Calculated properties

DFT-HSE06 predicts that an As vacancy near the interface of pseudomorphic In0.5Al0.5As on In0.5Ga0.5As(001) (6.6 Å into the In0.5Ga0.5As from interface 1, at a site bonded to 2 Ga + 2 In) (remark: one site in one model; one charge is only metastable; this method missed its lab check; includes rebonding) has a vertical charge transition level above the In₀.₅Ga₀.₅As VBM (charge +2 → +1) of 0.12 eV, an E(q = +1, geometry of q = +2) − E(q = +1, relaxed geometry) of 0.69 eV and an offset ΔQ of the potential energy minima in the configuration coordinate diagram, +2/+1 of 8.1 amu^½ Å.